[PBEsol ΔSCF on r2SCAN+rVV10 geometries] clean Ta(110), surface Ta atom (bonded to 10 Ta, and to Cl of the adsorbate; 0.1 Å above the adsorbate-free surface's top heavy atom; one of 4 alike) beside reacted SiHCl3 (split into ClSi (on Ta), H (on Ta) and 2 × Cl (on Ta)), coverage 0.81 × 10¹⁴ cm⁻² (remark: its lab check passed, but had no case like this; other products may be lower): BE(Ta 4f7/2) relative to the Fermi edge with single-line experimental calibration = 22.02 eV, Ta 4f7/2 binding energy shift relative to the substrate peak = 0.45 eV
[RPBE ΔSCF on r2SCAN+rVV10 geometries] clean, distorted cubic TaN(100) surface, surface Ta atom (bonded to 5 N, and to In of the adsorbate; 0.7 Å below the adsorbate-free surface's top heavy atom) beside reacted InCl3 (split into Cl2In (on Ta) and Cl (on Ta)), coverage 0.65 × 10¹⁴ cm⁻² (remark: its lab check passed, but had no case like this; the thin slab distorts; the surface is metastable, as it has a lower form; the slab is probably too thin, so it may be 0.4 eV off; its calibration, in a metal, may not carry over; other products may be lower): BE(Ta 4f7/2) relative to the Fermi edge with single-line experimental calibration = 23.68 eV